Calculated properties

At the level of a mean-field microkinetic model on rev-vdW-DF2 (worse than guessing on published processes), thermal atomic layer deposition of Pt on Pt(111) using Pt(CH2CHCH2)2, NH3 and H2, pulsed in that order (doses: 10 Pa for 2 s then 100 Pa for 10 s then 100 Pa for 10 s, with 5 s purges) (remark: this model missed its lab check; the precursor already loosens a ligand as it lands; the model has no sink for the precursor's carbon, so any that stays limits growth; unlimited, CVD-like growth from an endless supply of gas, with solid C favoured) shows a net Pt deposition per ALD cycle at 100 °C of 62 atoms/nm², a net Pt deposition per ALD cycle at 200 °C of 16000 atoms/nm² and a net Pt deposition per ALD cycle at 400 °C of 20 atoms/nm².